DFT results

## tetragonal NiIr4 in I4/m
DFT-PBEsol results
electronic density of states near the Fermi level (within about 0.4 eV): 1.167 states/eV per atom

## Ti2VAu in P4/mmm, Pt substituting for Au, 1 in 8
DFT (r2SCAN) results
electronic density of states near the Fermi level (within about 0.4 eV): 1.088 states/eV per atom

## cubic Au2YMg in Fm-3m
HSE12s results
electronic density of states near the Fermi level (within about 0.4 eV): 0.476 states/eV per atom

## In2HgTe2 in P-1
DFT (LDA) results
electronic density of states near the Fermi level (within about 0.4 eV): 0.360 states/eV per atom

## Mn in P63/mmc
WC results
electronic density of states near the Fermi level (within about 0.4 eV): 1.371 states/eV per atom

## CaAu2Al in Pnma
r2SCAN+SOC results
electronic density of states near the Fermi level (within about 0.4 eV): 0.324 states/eV per atom

## cubic perovskite MoBaO3 in Pm-3m
DFT-PBEsol results
electronic density of states near the Fermi level (within about 0.4 eV): 0.395 states/eV per atom

## tetragonal InIr2Ti2 in P4/mbm, neutral Ti vacancy (V_Ti), 30-atom cell
TM results
electronic density of states near the Fermi level (within about 0.4 eV): 0.706 states/eV per atom

## Mg6Ir in Cmcm
DFT (r2SCAN) results
electronic density of states near the Fermi level (within about 0.4 eV): 0.425 states/eV per atom

## tetragonal Cu2Pt9W in P4/mmm, substitutional Co impurity at the Cu site (Co_Cu), 1 in 8
r2SCAN+rVV10 results
electronic density of states near the Fermi level (within about 0.4 eV): 0.845 states/eV per atom
spin polarisation of the electronic states near the Fermi level: -2.02 %
highest spin magnetic moment among all atomic sites: 2.376 μB

## cubic GaRhHfMg in F-43m, neutral H interstitial (H_i), 32-atom cell
DFT-PBEsol results
electronic density of states near the Fermi level (within about 0.4 eV): 0.415 states/eV per atom

## triclinic Ga4Zn2Ag5 in P-1
DFT-PBEsol results
electronic density of states near the Fermi level (within about 0.4 eV): 0.265 states/eV per atom